Calculated properties

1. Sr4SbPO [I4mm], holes: HSE06 + SOC Seebeck coefficient α for a doping density of 1e+18/cm³ at 600 K 564 μV/K, Seebeck coefficient α for a doping density of 1e+19/cm³ at 600 K 367 μV/K, Seebeck coefficient α for a doping density of 1e+20/cm³ at 600 K 182 μV/K, Seebeck coefficient α for a doping density of 1e+21/cm³ at 600 K 67 μV/K
2. CdZnS2 [Pmc21], holes: r²SCAN + SOC Seebeck coefficient α for a doping density of 1e+18/cm³ at 600 K 648 μV/K, Seebeck coefficient α for a doping density of 1e+19/cm³ at 600 K 451 μV/K, Seebeck coefficient α for a doping density of 1e+20/cm³ at 600 K 266 μV/K, Seebeck coefficient α for a doping density of 1e+21/cm³ at 600 K 120 μV/K
3. Ag₂CdSiS₄ [I-42m, #121], positive charge carriers (holes): r²SCAN + SOC Seebeck coefficient α for a doping density of 1e+18/cm³ at 600 K 678 μV/K, Seebeck coefficient α for a doping density of 1e+19/cm³ at 600 K 480 μV/K, Seebeck coefficient α for a doping density of 1e+20/cm³ at 600 K 284 μV/K, Seebeck coefficient α for a doping density of 1e+21/cm³ at 600 K 122 μV/K
4. Ta₂PdSe₂S₄ [C2/m, #12], positive charge carriers (holes): r²SCAN + SOC (remark: The undoped crystal's own electrons and holes change the coefficient by 10 μV/K or more up to 10²⁰ per cm³ at 300 K, up to 10²⁰ at 600 K and up to 10²¹ at 900 K, and the second set's often at heavier doping and lower temperature too. Those values, of which some even have their sign reversed, hang on the overlap, and on giving electrons and holes the same relaxation time. r2SCAN can close a real gap. HSE06 gives these bands no gap) Seebeck coefficient α for a doping density of 1e+18/cm³ at 600 K -21 μV/K, Seebeck coefficient α for a doping density of 1e+19/cm³ at 600 K -21 μV/K, Seebeck coefficient α for a doping density of 1e+20/cm³ at 600 K -20 μV/K, Seebeck coefficient α for a doping density of 1e+21/cm³ at 600 K 2 μV/K
5. Mg2Al2Te2Se3 [P-3m1], holes: HSE06 + SOC Seebeck coefficient α for a doping density of 1e+18/cm³ at 600 K 607 μV/K, Seebeck coefficient α for a doping density of 1e+19/cm³ at 600 K 411 μV/K, Seebeck coefficient α for a doping density of 1e+20/cm³ at 600 K 235 μV/K, Seebeck coefficient α for a doping density of 1e+21/cm³ at 600 K 107 μV/K
6. gallium telluride [R-3m, #166], positive charge carriers (holes): HSE06 + SOC Seebeck coefficient α for a doping density of 1e+18/cm³ at 600 K 438 μV/K, Seebeck coefficient α for a doping density of 1e+19/cm³ at 600 K 248 μV/K, Seebeck coefficient α for a doping density of 1e+20/cm³ at 600 K 97 μV/K
7. Mg2InSbO6 [R3], holes: r²SCAN + SOC Seebeck coefficient α for a doping density of 1e+18/cm³ at 600 K 847 μV/K, Seebeck coefficient α for a doping density of 1e+19/cm³ at 600 K 649 μV/K, Seebeck coefficient α for a doping density of 1e+20/cm³ at 600 K 450 μV/K, Seebeck coefficient α for a doping density of 1e+21/cm³ at 600 K 252 μV/K
8. AsPO4 [Pnma], holes: r²SCAN + SOC Seebeck coefficient α for a doping density of 1e+18/cm³ at 600 K 828 μV/K, Seebeck coefficient α for a doping density of 1e+19/cm³ at 600 K 630 μV/K, Seebeck coefficient α for a doping density of 1e+20/cm³ at 600 K 432 μV/K, Seebeck coefficient α for a doping density of 1e+21/cm³ at 600 K 237 μV/K
9. YPdAs [Pnma, #62], positive charge carriers (holes): r²SCAN + SOC (remark: The undoped crystal's own electrons and holes change the coefficient by 10 μV/K or more up to 10¹⁹ per cm³ at 300 K, up to 10²⁰ at 600 K and up to 10²⁰ at 900 K, and the second set's often at heavier doping and lower temperature too. Those values, of which some even have their sign reversed, hang on the gap, and on giving electrons and holes the same relaxation time. r2SCAN can close a real gap. HSE06 gives these bands a gap of 0.02 eV) Seebeck coefficient α for a doping density of 1e+18/cm³ at 600 K -7 μV/K, Seebeck coefficient α for a doping density of 1e+19/cm³ at 600 K 6 μV/K, Seebeck coefficient α for a doping density of 1e+20/cm³ at 600 K 69 μV/K
10. BiGaO₃ [P4mm, #99], positive charge carriers (holes): HSE06 + SOC Seebeck coefficient α for a doping density of 1e+18/cm³ at 600 K 646 μV/K, Seebeck coefficient α for a doping density of 1e+19/cm³ at 600 K 448 μV/K, Seebeck coefficient α for a doping density of 1e+20/cm³ at 600 K 255 μV/K, Seebeck coefficient α for a doping density of 1e+21/cm³ at 600 K 101 μV/K
11. lithium lanthanum tetraphosphate [C2/c, #15], positive charge carriers (holes): HSE06 + SOC (remark: The holes are so heavy that they may hop rather than move in bands, which the calculation assumes) Seebeck coefficient α for a doping density of 1e+18/cm³ at 600 K 871 μV/K, Seebeck coefficient α for a doping density of 1e+19/cm³ at 600 K 672 μV/K, Seebeck coefficient α for a doping density of 1e+20/cm³ at 600 K 474 μV/K, Seebeck coefficient α for a doping density of 1e+21/cm³ at 600 K 275 μV/K
12. MgSc₂O₄ [Fd-3m, #227], positive charge carriers (holes): r²SCAN + SOC Seebeck coefficient α for a doping density of 1e+18/cm³ at 600 K 839 μV/K, Seebeck coefficient α for a doping density of 1e+19/cm³ at 600 K 641 μV/K, Seebeck coefficient α for a doping density of 1e+20/cm³ at 600 K 443 μV/K, Seebeck coefficient α for a doping density of 1e+21/cm³ at 600 K 251 μV/K
13. BaSi₆N₈ [Imm2, #44], negative charge carriers (e⁻): r²SCAN + SOC Seebeck coefficient α for a doping density of 1e+18/cm³ at 600 K -660 μV/K, Seebeck coefficient α for a doping density of 1e+19/cm³ at 600 K -462 μV/K, Seebeck coefficient α for a doping density of 1e+20/cm³ at 600 K -266 μV/K, Seebeck coefficient α for a doping density of 1e+21/cm³ at 600 K -92 μV/K
14. CuPtGaO₄ [Imma, #74], negative charge carriers (e⁻): r²SCAN + SOC (remark: The undoped crystal's own electrons and holes change the coefficient by 10 μV/K or more up to 10¹⁹ per cm³ at 600 K and up to 10²⁰ at 900 K, and the second set's often at heavier doping and lower temperature too. Those values hang on the gap, and on giving electrons and holes the same relaxation time. r2SCAN usually makes a gap too narrow. HSE06 gives these bands a gap of 1.43 eV) Seebeck coefficient α for a doping density of 1e+18/cm³ at 600 K -393 μV/K, Seebeck coefficient α for a doping density of 1e+19/cm³ at 600 K -361 μV/K, Seebeck coefficient α for a doping density of 1e+20/cm³ at 600 K -204 μV/K, Seebeck coefficient α for a doping density of 1e+21/cm³ at 600 K -118 μV/K
15. germanium(IV) sulfate [C2/c, #15], positive charge carriers (holes): HSE06 + SOC (remark: The holes are so heavy that they may hop rather than move in bands, which the calculation assumes) Seebeck coefficient α for a doping density of 1e+18/cm³ at 600 K 868 μV/K, Seebeck coefficient α for a doping density of 1e+19/cm³ at 600 K 670 μV/K, Seebeck coefficient α for a doping density of 1e+20/cm³ at 600 K 472 μV/K, Seebeck coefficient α for a doping density of 1e+21/cm³ at 600 K 274 μV/K
16. Ba₃Al₂S₆ [C2/c, #15], positive charge carriers (holes): HSE06 + SOC Seebeck coefficient α for a doping density of 1e+18/cm³ at 600 K 660 μV/K, Seebeck coefficient α for a doping density of 1e+19/cm³ at 600 K 462 μV/K, Seebeck coefficient α for a doping density of 1e+20/cm³ at 600 K 268 μV/K, Seebeck coefficient α for a doping density of 1e+21/cm³ at 600 K 98 μV/K
17. Pd₃Bi₂S₂ [C2/m, #12], negative charge carriers (e⁻): HSE06 + SOC Seebeck coefficient α for a doping density of 1e+18/cm³ at 600 K -9 μV/K, Seebeck coefficient α for a doping density of 1e+19/cm³ at 600 K -9 μV/K, Seebeck coefficient α for a doping density of 1e+20/cm³ at 600 K -9 μV/K, Seebeck coefficient α for a doping density of 1e+21/cm³ at 600 K -5 μV/K
18. CaYCuSeS2 [Cmcm], holes: r²SCAN + SOC Seebeck coefficient α for a doping density of 1e+18/cm³ at 600 K 687 μV/K, Seebeck coefficient α for a doping density of 1e+19/cm³ at 600 K 489 μV/K, Seebeck coefficient α for a doping density of 1e+20/cm³ at 600 K 294 μV/K, Seebeck coefficient α for a doping density of 1e+21/cm³ at 600 K 112 μV/K
19. α-BBO, positive charge carriers (holes): r²SCAN + SOC Seebeck coefficient α for a doping density of 1e+18/cm³ at 600 K 751 μV/K, Seebeck coefficient α for a doping density of 1e+19/cm³ at 600 K 553 μV/K, Seebeck coefficient α for a doping density of 1e+20/cm³ at 600 K 354 μV/K, Seebeck coefficient α for a doping density of 1e+21/cm³ at 600 K 150 μV/K
20. CdBeTe₂ [Pmn2₁, #31], negative charge carriers (e⁻): r²SCAN + SOC Seebeck coefficient α for a doping density of 1e+18/cm³ at 600 K -513 μV/K, Seebeck coefficient α for a doping density of 1e+19/cm³ at 600 K -318 μV/K, Seebeck coefficient α for a doping density of 1e+20/cm³ at 600 K -153 μV/K, Seebeck coefficient α for a doping density of 1e+21/cm³ at 600 K -79 μV/K
21. scandium aluminate [R-3, #148], positive charge carriers (holes): HSE06 + SOC Seebeck coefficient α for a doping density of 1e+18/cm³ at 600 K 871 μV/K, Seebeck coefficient α for a doping density of 1e+19/cm³ at 600 K 673 μV/K, Seebeck coefficient α for a doping density of 1e+20/cm³ at 600 K 475 μV/K, Seebeck coefficient α for a doping density of 1e+21/cm³ at 600 K 278 μV/K
22. thorium hexaboride [Pm-3m, #221], positive charge carriers (holes): r²SCAN + SOC (remark: The undoped crystal's own electrons and holes change the coefficient by 10 μV/K or more up to 10²¹ per cm³ at 300 K, up to 10²¹ at 600 K and up to 10²¹ at 900 K, and the second set's often at heavier doping and lower temperature too. Those values, of which some even have their sign reversed, hang on the overlap, and on giving electrons and holes the same relaxation time. r2SCAN can close a real gap) Seebeck coefficient α for a doping density of 1e+18/cm³ at 600 K -2 μV/K, Seebeck coefficient α for a doping density of 1e+19/cm³ at 600 K -2 μV/K, Seebeck coefficient α for a doping density of 1e+20/cm³ at 600 K -2 μV/K, Seebeck coefficient α for a doping density of 1e+21/cm³ at 600 K -2 μV/K
23. silver fluoride [Pm-3m, #221], negative charge carriers (e⁻): r²SCAN + SOC (remark: The undoped crystal's own electrons and holes change the coefficient by 10 μV/K or more up to 10¹⁹ per cm³ at 300 K, up to 10²⁰ at 600 K and up to 10²⁰ at 900 K, and the second set's often at heavier doping and lower temperature too. Those values hang on the overlap, and on giving electrons and holes the same relaxation time. r2SCAN can close a real gap. HSE06 gives these bands a gap of 1.18 eV) Seebeck coefficient α for a doping density of 1e+18/cm³ at 600 K -34 μV/K, Seebeck coefficient α for a doping density of 1e+19/cm³ at 600 K -37 μV/K, Seebeck coefficient α for a doping density of 1e+20/cm³ at 600 K -55 μV/K
24. Sb₂OSeS [C2/m, #12], positive charge carriers (holes): r²SCAN + SOC (remark: The undoped crystal's own electrons and holes change the coefficient by 10 μV/K or more up to 10¹⁸ per cm³ at 900 K, and the second set's often at heavier doping and lower temperature too. Those values hang on the gap, and on giving electrons and holes the same relaxation time. r2SCAN usually makes a gap too narrow. HSE06 gives these bands a gap of 1.57 eV) Seebeck coefficient α for a doping density of 1e+18/cm³ at 600 K 692 μV/K, Seebeck coefficient α for a doping density of 1e+19/cm³ at 600 K 494 μV/K, Seebeck coefficient α for a doping density of 1e+20/cm³ at 600 K 298 μV/K, Seebeck coefficient α for a doping density of 1e+21/cm³ at 600 K 118 μV/K
25. LuBi₃O₆ [R-3, #148], negative charge carriers (e⁻): HSE06 + SOC Seebeck coefficient α for a doping density of 1e+18/cm³ at 600 K -697 μV/K, Seebeck coefficient α for a doping density of 1e+19/cm³ at 600 K -499 μV/K, Seebeck coefficient α for a doping density of 1e+20/cm³ at 600 K -302 μV/K, Seebeck coefficient α for a doping density of 1e+21/cm³ at 600 K -114 μV/K
26. TlAlSiO₄ [Pnma, #62], positive charge carriers (holes): r²SCAN + SOC Seebeck coefficient α for a doping density of 1e+18/cm³ at 600 K 821 μV/K, Seebeck coefficient α for a doping density of 1e+19/cm³ at 600 K 622 μV/K, Seebeck coefficient α for a doping density of 1e+20/cm³ at 600 K 424 μV/K, Seebeck coefficient α for a doping density of 1e+21/cm³ at 600 K 226 μV/K
27. Li7NbO6 [R3], electrons: HSE06 + SOC Seebeck coefficient α for a doping density of 1e+18/cm³ at 600 K -836 μV/K, Seebeck coefficient α for a doping density of 1e+19/cm³ at 600 K -638 μV/K, Seebeck coefficient α for a doping density of 1e+20/cm³ at 600 K -439 μV/K, Seebeck coefficient α for a doping density of 1e+21/cm³ at 600 K -242 μV/K
28. As₂Te₅ [C2/m, #12], positive charge carriers (holes): r²SCAN + SOC (remark: The undoped crystal's own electrons and holes change the coefficient by 10 μV/K or more up to 10²⁰ per cm³ at 300 K, up to 10²⁰ at 600 K and up to 10²¹ at 900 K, and the second set's often at heavier doping and lower temperature too. Those values, of which some even have their sign reversed, hang on the overlap, and on giving electrons and holes the same relaxation time. r2SCAN can close a real gap. HSE06 gives these bands no gap) Seebeck coefficient α for a doping density of 1e+18/cm³ at 600 K -3 μV/K, Seebeck coefficient α for a doping density of 1e+19/cm³ at 600 K 5 μV/K, Seebeck coefficient α for a doping density of 1e+20/cm³ at 600 K 62 μV/K, Seebeck coefficient α for a doping density of 1e+21/cm³ at 600 K 67 μV/K
29. NbVO5 [Pnma], electrons: HSE06 + SOC Seebeck coefficient α for a doping density of 1e+18/cm³ at 600 K -600 μV/K, Seebeck coefficient α for a doping density of 1e+19/cm³ at 600 K -403 μV/K, Seebeck coefficient α for a doping density of 1e+20/cm³ at 600 K -215 μV/K, Seebeck coefficient α for a doping density of 1e+21/cm³ at 600 K -86 μV/K
30. Ca4YO(BO3)3 [Cm], electrons: HSE06 + SOC Seebeck coefficient α for a doping density of 1e+18/cm³ at 600 K -527 μV/K, Seebeck coefficient α for a doping density of 1e+19/cm³ at 600 K -331 μV/K, Seebeck coefficient α for a doping density of 1e+20/cm³ at 600 K -156 μV/K, Seebeck coefficient α for a doping density of 1e+21/cm³ at 600 K -51 μV/K
31. In₂Te₂S [I4₁md, #109], positive charge carriers (holes): r²SCAN + SOC Seebeck coefficient α for a doping density of 1e+18/cm³ at 600 K 638 μV/K, Seebeck coefficient α for a doping density of 1e+19/cm³ at 600 K 442 μV/K, Seebeck coefficient α for a doping density of 1e+20/cm³ at 600 K 260 μV/K, Seebeck coefficient α for a doping density of 1e+21/cm³ at 600 K 101 μV/K
32. Ba₂ZnS₃ [Pnma, #62], negative charge carriers (e⁻): HSE06 + SOC Seebeck coefficient α for a doping density of 1e+18/cm³ at 600 K -529 μV/K, Seebeck coefficient α for a doping density of 1e+19/cm³ at 600 K -332 μV/K, Seebeck coefficient α for a doping density of 1e+20/cm³ at 600 K -151 μV/K, Seebeck coefficient α for a doping density of 1e+21/cm³ at 600 K -49 μV/K